First-principles data

## amorphous SiO2 with 4.1 OH per nm², band of the umbrella of CH3 bonded to C (mixed with the wag of CH2 bonded to C and N; 2 modes per cell) at the reacting site before the step (O)2Hf(NEtMe)2* + H2O → (O)2Hf(NEtMe)(OH)* + HNEtMe (earlier: Hf(NEtMe)4 binds at O-H and loses NEtMe as HNEtMe, then the grafted group loses NEtMe as HNEtMe to another O-H), 1.5 nm² cell
r2SCAN+rVV10 results
remark: not checked against measurements; one small patch, and a learned potential made the glass
IR intensity per cell with the field normal to the surface: 6.9 km/mol